otherwise H-passivated Ge(001)-2×1 surface, reaction Si2H5* → SiH* + SiH4(g) (elimination from an adsorbed fragment; the group's SiH3 leaves with one of its own H atoms) at the two atoms of one dimer (Ge-Si2H5 and Ge-H), cell cross-section 2.56 nm² parallel to the surface | ωB97M-V//r2SCAN+rVV10 (remark: not checked against measurements) | reaction barrier referenced to the starting point of the path 1.79 eV | ΔE‡_rev (adsorbed products) 0.10 eV | ΔE‡_overall, largest rise from any state to a subsequent one, desorption step included 2.01 eV
the reaction HCl* → Cl* + H* on Si-terminated tetragonal WSi2(112) | r2SCAN+rVV10//rev-vdW-DF2 (remark: not checked against measurements) | reaction energy with each species adsorbed separately -2.06 eV
elementary step HCl* → Cl* + H* over the silicon-terminated (112) facet of tetragonal MoSi₂ with oxygen preadsorbed at 14.5 atoms nm⁻², 1.24 nm² of surface per periodic cell | RPBE//rev-vdW-DF2 (remark: not checked against measurements; the surface itself rearranges; the layer rearranges into a higher form than its reference, and a lower one may exist; the layer has a lower arrangement that the search missed; may include a further rebuilding of the surface) | reaction energy with each species adsorbed separately -1.17 eV
an isolated pair of neutral K and Hg atoms, lowest electronic state found, classical scattering by the repulsive part of the potential, by centre-of-mass energy | scalar-relativistic MP2 (remark: not checked against measurements) | momentum-transport cross section for collisions at 100 eV 4.67 Å² | momentum-transport cross section for collisions at 300 eV 2.84 Å² | momentum-transport cross section for collisions at 1000 eV 1.55 Å²
Ge(SiH₃)F₂–SiH₃ + H2O (aqueous Ge–Si cleavage, SiGe cluster model), direct reaction in pure water with 3 more waters included explicitly, no intermediate adduct | LC-ωPBE-D3(BJ)/SMD//B3LYP-D4 (remark: this method missed its lab check) | free energy of the pre-reaction complex with respect to the isolated reactants at 25 °C 13.3 kJ/mol | free energy of activation for the first step (Ge–O bond formation with Ge–Si bond scission and H transfer) measured from the separated reactants at 25 °C 170.6 kJ/mol | free energy at 25 °C of the bond-cleaved intermediate with a new group on the centre, relative to the isolated reactants 165.5 kJ/mol | Gibbs free energy change from the isolated reactants to the second transition state (involving 2 H transfers) at 25 °C 167.0 kJ/mol | ΔG(separated reactants → product complex) at 25 °C -6.8 kJ/mol
beta-ZrF₄ (100), reaction Zr* + 4 F* + 4 NH3(g) → Zr vacancy + Zr(NH2)4(g) + 4 HF(g) at a top Zr atom (originally bonded to 6 F), simulation cell with a 1.54 nm² cross-section parallel to the surface | RPBE//r2SCAN+rVV10 (remark: r2SCAN+rVV10 missed its lab check on which materials etch) | net reaction energy per atom removed 5.93 eV
0.5 ML O(3-fold hollow)/Mo(110)-(2×1), O atom (bonded to H and C, and to 2 Mo of the surface) of intact adsorbed MeOH, adsorbed at a surface density of 0.89 × 10¹⁴ per cm² | RPBE ΔSCF on r2SCAN+rVV10 geometries | O 1s binding energy (referenced to the Fermi level, calibrated to one measured line) 533.88 eV
aluminium nitride, interstitial Mn | hybrid DFT (HSE06) | distance between Mn and its nearest neighbor N in the +3 charge state 1.96 Å | distance between Mn and its nearest neighbor N in the +2 charge state 1.99 Å | distance between Mn and its nearest neighbor N in the +1 charge state 2.12 Å | distance between Mn and its nearest neighbor N in the 0 charge state 2.05 Å | distance between Mn and its nearest neighbor N in the -1 charge state 2.06 Å
gas-phase dissociation Rh(allyl)(CO) → Rh(allyl) + CO | B2GP-PLYP-D3(BJ)//ωB97X-D3(BJ) (remark: not checked against measurements) | bond dissociation energy D_0 2.12 eV
Dy-doped layered hexagonal AlN (4.17% of cation sites, layers held flat), stress-free, Al₄₆Dy₂N₄₈ SQS supercell, one configuration | DFT (PBEsol) (remark: the same calculation in HSE06 missed its lab check; 4f levels left out) | computed band gap (counting any defect levels) 3.0 eV
gas-phase dissociation Ru(chd)(CO) → Ru(CO) + chd, chd: 1,3-cyclohexadiene | ωB97M-V//ωB97X-D3(BJ) (remark: not checked against measurements) | bond dissociation energy D_0 2.47 eV
amorphous In-Ga-O with In:Ga = 2:1, O atom (bonded to 3 In; to 4 In without the defect; 1.66 Å from the defect) at interstitial H (charge +1; as a hydroxyl; nearest metals Ga at 2.5 Å, Ga at 2.6 Å, In at 2.7 Å, In at 2.8 Å and In at 2.9 Å) | DFT (r2SCAN) (remark: not checked against measurements; a learned potential made the glass; without the cell's charged background, about 0.2 eV higher per unit of positive charge; with the core hole its sign may differ) | initial-state O 1s binding energy relative to the average for oxygen in the defect-free film -0.24 eV | O 1s binding energy shift without final-state effects, relative to the same atom in the absence of the defect -0.22 eV
adsorbed Al(CH₃)₂ClI on the Al-terminated γ-TiAl(110) surface | RPBE//rev-vdW-DF2 (remark: the same calculation in rev-vdW-DF2 missed its lab check) | E_f [Al(s)/CH₄(g)/HCl(g)/HI(g)/H₂(g) references] -1.42 eV
elemental silicon, Al-Se pair (Al_Si–Se_Si), charge +1, atom: Al with 3 Si at 2.40 to 2.41 Å and 1 Se at 2.57 Å, part of the defect | HSE06 ΔSCF on r2SCAN geometries (remark: such values missed their lab check, which had only other elements; one k-point can split like atoms by about 0.3 eV) | Al 2p core-level binding energy shift relative to substitutional Al on the Si site in charge state -1 1.53 eV
SnBr⁺ formation from gas-phase SnBrI (e⁻ + SnBrI → SnBr⁺ + I + 2e⁻) | B2GP-PLYP-D3(BJ)//ωB97X-D3(BJ) (remark: not checked against measurements) | 0 K thermochemical threshold energy 9.79 eV
TiN (100), bare, reaction MoCp2H2 → MoH2(C5H5)* + C5H5* (MoCp2H2 = bis(cyclopentadienyl)dihydridomolybdenum) at a full inhibitor layer of aniline (bound by aniline → C6H6N* + ½ H2; 4.5 per nm²), cell footprint 1.78 nm², gas pressure set to 10 Pa | transition-state theory on r2SCAN+rVV10 (remark: not checked against measurements; from a constrained structure, not a true saddle; the inhibitors move aside, over an unknown barrier; with estimated vibrations) | log10 of the reactive uptake coefficient at 250 °C -43.3